1. Hf3Co2Au3 [P-62m], (10-10) surface: r2SCAN WF 4.26 eV
2. BaAl₂Ge₂ [I4/mmm, no. 139], (1 1 6) surface plane: r2SCAN WF 3.74 eV
3. CaAl4 [I4/mmm], (110) surface: r2SCAN+rVV10 WF 3.97 eV
4. rock-salt tantalum(IV) carbide, (1 0 0) surface plane: r2SCAN+rVV10 WF 3.68 eV; vs measured: TaC (Fm-3m): work function 3.8 eV
5. GeTeSe [P2₁/m, no. 11], (1 0 1̄) surface plane: r2SCAN+rVV10 WF 4.64 eV
6. Zr₃Se [P4₂/n, no. 86], (1 1 1) surface plane: r2SCAN WF 3.46 eV
7. L10 VIr [P4/mmm, no. 123], (1 0 1) surface plane: r2SCAN WF 4.55 eV
8. YIn₂Pb [P4/mmm, no. 123], (1 0 1) surface plane: r2SCAN WF 3.85 eV